Computed values

Calculations on the reaction [Ni(H2O)6]²⁺ + C3H4N2 ⇌ [Ni(C3H4N2)(H2O)5]²⁺ + H2O in aqueous solution (ligand, in any protonation state: imidazole) with ωB97M-V/C-PCM//B3LYP-D4 with no outer waters (remark: the same calculation in ωB97M-V/SMD missed its lab check) yield a log K for binding at 25 °C of 6.9.
With LC-ωPBE-D3(BJ)/SMD//B3LYP-D4 with no outer waters, we obtain for the displacement of H2O from [Ru(H2O)6]³⁺ by C2H3N3 to form [Ru(C2H3N3)(H2O)5]³⁺ in aqueous solution (ligand, in any protonation state: 1,2,4-triazole) (remark: the same calculation in ωB97M-V/SMD missed its lab check; the method's mean absolute error on like measurements is 8.8 log units) a log K for binding at 25 °C of 10.3.
With r2SCAN-D4/SMD//B3LYP-D4 with 12 explicit outer waters, we obtain for [Ru(H2O)6]^3+ + C8H4O4^2- = [Ru(C8H5O4)(OH)(H2O)4]^+ + H2O (aqueous) (ligand, in any protonation state: phthalate) (remark: the same calculation in ωB97M-V/SMD missed its lab check; the method's mean absolute error on like measurements is 1.9 log units) a log K for binding at 25 °C of 9.0.
Calculations on the aqueous equilibrium [Ce(H2O)8]³⁺ + NO3⁻ ⇌ [Ce(NO3)(H2O)8]²⁺ (ligand, in any protonation state: nitrate) with LC-ωPBE-D3(BJ)/SMD//B3LYP-D4 with no outer waters (remark: the same calculation in ωB97M-V/SMD missed its lab check; the method's mean absolute error on like measurements is 8.8 log units) yield a log K for binding at 25 °C of -0.8.
Calculations on [NbCl5(H2O)] + Cl⁻ = [NbCl6]⁻ + H2O in water with ωB97M-V/SMD//B3LYP-D4 with 12 explicit outer waters plus a DLPNO-CCSD(T) correction found without them (remark: the same calculation in ωB97M-V/SMD missed its lab check; the method's mean absolute error on like measurements is 2.3 log units) yield a log K for binding at 25 °C of -4.1.
Calculations on the displacement of 3 H2O from [Hg(H2O)6]²⁺(aq) by C2H3O2⁻(aq) to form [Hg(C2H3O2)(H2O)3]⁺(aq) (ligand, in any protonation state: acetate) with PBE0-D3(BJ)/SMD//B3LYP-D4 with 12 explicit outer waters (remark: the same calculation in ωB97M-V/SMD missed its lab check; the method's mean absolute error on like measurements is 2.2 log units; a structure keeps a stray imaginary mode) yield a log K for binding at 25 °C of 4.2.
Calculations on [BF3(H2O)] + F⁻ = [BF4]⁻ + H2O in water with PBE0-D3(BJ)/SMD//B3LYP-D4 with 12 explicit outer waters (remark: the same calculation in ωB97M-V/SMD missed its lab check; the method's mean absolute error on like measurements is 2.2 log units) yield a log K for binding at 25 °C of 3.1.
With ωB97M-V/C-PCM//B3LYP-D4 with no outer waters, we obtain for the complexation reaction [La(H2O)9]³⁺ + C2H6O7P2²⁻ = [La(C2H6O7P2)(H2O)6]⁺ + 3 H2O in water (ligand, in any protonation state: 1-hydroxyethane-1,1-diphosphonate) (remark: the same calculation in ωB97M-V/SMD missed its lab check) a log K for binding at 25 °C of 21.5.
With ωB97M-V/SMD//B3LYP-D4 with no outer waters, we obtain for the aqueous equilibrium [Zn(H2O)6]²⁺ + C2H4NO2⁻ ⇌ [Zn(C2H4NO2)(H2O)4]⁺ + 2 H2O (ligand, in any protonation state: glycinate) (remark: this method missed its lab check; the method's mean absolute error on like measurements is 8.1 log units) a log K for binding at 25 °C of 12.6 and a standard reaction Gibbs energy at 25 °C of -72.2 kJ/mol.
Calculations on the complexation equilibrium [Hg(H2O)6]²⁺ + NO3⁻ ⇌ [Hg(NO3)(H2O)5]⁺ + H2O in water (ligand, in any protonation state: nitrate) with ωB97M-V/SMD//B3LYP-D4 with no outer waters (remark: this method missed its lab check; the method's mean absolute error on like measurements is 8.1 log units) yield a log K for binding at 25 °C of 1.2 and a standard reaction Gibbs energy at 25 °C of -7.1 kJ/mol.
Calculations on the complex formation equilibrium [La(H2O)9]³⁺ + NH3 ⇄ [La(NH3)(H2O)7]³⁺ + 2 H2O in aqueous medium with ωB97M-V/SMD//B3LYP-D4 with 12 explicit outer waters (remark: this method missed its lab check; the method's mean absolute error on like measurements is 1.8 log units) yield a log K for binding at 25 °C of 0.1 and a standard reaction Gibbs energy at 25 °C of -0.4 kJ/mol.
Calculations on the aqueous equilibrium [Ce(H2O)8]³⁺ + C2H4O7P2⁴⁻ ⇌ [Ce(C2H5O7P2)(OH)(H2O)5]⁻ + 2 H2O (ligand, in any protonation state: 1-hydroxyethane-1,1-diphosphonate) with PBE0-D3(BJ)/SMD//B3LYP-D4 with no outer waters (remark: the same calculation in ωB97M-V/SMD missed its lab check; the method's mean absolute error on like measurements is 8.8 log units) yield a log K for binding at 25 °C of 30.5.
Calculations on the aqueous equilibrium [TeCl5]⁻ + Cl⁻ ⇌ [TeCl6]²⁻ with DLPNO-CCSD(T)/CBS//B3LYP-D4 plus ωB97M-V/SMD solvation with no outer waters (remark: the same calculation in ωB97M-V/SMD missed its lab check; the method's mean absolute error on like measurements is 9.5 log units) yield a log K for binding at 25 °C of 5.5.
With DLPNO-CCSD(T)/CBS//B3LYP-D4 plus ωB97M-V/SMD solvation with no outer waters, we obtain for the binding of NO3⁻ to [Zn(NO3)(H2O)5]⁺ in water to form [Zn(NO3)2(H2O)4] and H2O (ligand, in any protonation state: nitrate) (remark: the same calculation in ωB97M-V/SMD missed its lab check; the method's mean absolute error on like measurements is 9.5 log units) a log K for binding at 25 °C of 1.5.
Calculations on the aqueous equilibrium [Mn(H2O)6]²⁺ + C6H4N3⁻ ⇌ [Mn(C6H4N3)(H2O)5]⁺ + H2O (ligand, in any protonation state: benzotriazole) with ωB97M-V/C-PCM//B3LYP-D4 with no outer waters (remark: the same calculation in ωB97M-V/SMD missed its lab check; a structure keeps a stray imaginary mode) yield a log K for binding at 25 °C of 8.0.
With PBE0-D3(BJ)/SMD//B3LYP-D4 with no outer waters, we obtain for the binding of CN⁻ to [Fe(CN)(H2O)5]⁺ in water to form [Fe(CN)2(H2O)4] and H2O (ligand, in any protonation state: cyanide) (remark: the same calculation in ωB97M-V/SMD missed its lab check; the method's mean absolute error on like measurements is 8.8 log units) a log K for binding at 25 °C of 8.5.
Calculations on the aqueous equilibrium [ScCl(H2O)7]²⁺ + Cl⁻ ⇌ [ScCl2(H2O)5]⁺ + 2 H2O with ωB97M-V/SMD//B3LYP-D4 with 12 explicit outer waters (remark: this method missed its lab check; the method's mean absolute error on like measurements is 1.8 log units) yield a log K for binding at 25 °C of 0.9 and a standard reaction Gibbs energy at 25 °C of -5.0 kJ/mol.
Calculations on the aqueous equilibrium [MoCl4(H2O)2] + Cl⁻ ⇌ [MoCl5(H2O)]⁻ + H2O with ωB97M-V/SMD//B3LYP-D4 with 12 explicit outer waters (remark: this method missed its lab check; the method's mean absolute error on like measurements is 1.8 log units) yield a log K for binding at 25 °C of -2.6 and a standard reaction Gibbs energy at 25 °C of 14.8 kJ/mol.
Calculations on [In(H2O)6]^3+ + C4H4O4^2- = [In(C4H4O4)(H2O)5]^+ + H2O (aqueous) (ligand, in any protonation state: succinate) with r2SCAN-D4/SMD//B3LYP-D4 with 12 explicit outer waters (remark: the same calculation in ωB97M-V/SMD missed its lab check; the method's mean absolute error on like measurements is 1.9 log units) yield a log K for binding at 25 °C of 9.0.
With LC-ωPBE-D3(BJ)/SMD//B3LYP-D4 with no outer waters, we obtain for [InF4(H2O)2]⁻ + F⁻ = [InF5(H2O)]²⁻ + H2O (aqueous) (remark: the same calculation in ωB97M-V/SMD missed its lab check; the method's mean absolute error on like measurements is 8.8 log units) a log K for binding at 25 °C of 10.1.
With ωB97M-V/SMD//B3LYP-D4 with 12 explicit outer waters, we obtain for the aqueous equilibrium [Au(H2O)2]⁺ + C2H7NO ⇌ [Au(C2H7NO)(H2O)]⁺ + H2O (ligand, in any protonation state: ethanolamine) (remark: this method missed its lab check; the method's mean absolute error on like measurements is 1.8 log units) a log K for binding at 25 °C of 9.8 and a standard reaction Gibbs energy at 25 °C of -55.7 kJ/mol.
Calculations on the aqueous equilibrium [Cd(H2O)7]²⁺ + C3H4N2 ⇌ [Cd(C3H4N2)(H2O)5]²⁺ + 2 H2O (ligand, in any protonation state: imidazole) with PBE0-D3(BJ)/SMD//B3LYP-D4 with 12 explicit outer waters (remark: the same calculation in ωB97M-V/SMD missed its lab check; the method's mean absolute error on like measurements is 2.2 log units) yield a log K for binding at 25 °C of 7.1.
Calculations on the aqueous equilibrium [Ga(H2O)6]³⁺ + CH4N2S ⇌ [Ga(CH4N2S)(H2O)5]³⁺ + H2O (ligand, in any protonation state: thiourea) with PBE0-D3(BJ)/SMD//B3LYP-D4 with 12 explicit outer waters (remark: the same calculation in ωB97M-V/SMD missed its lab check; the method's mean absolute error on like measurements is 2.2 log units; a structure keeps a stray imaginary mode) yield a log K for binding at 25 °C of -2.5.
Calculations on the aqueous complexation reaction [Ga(H2O)6]³⁺ + C3H6NO2⁻ = [Ga(C3H7NO2)(OH)(H2O)4]²⁺ + H2O (ligand, in any protonation state: β-alaninate) with ωB97M-V/SMD//B3LYP-D4 with 12 explicit outer waters plus a DLPNO-CCSD(T) correction found without them (remark: the same calculation in ωB97M-V/SMD missed its lab check; the method's mean absolute error on like measurements is 2.3 log units) yield a log K for binding at 25 °C of 9.2.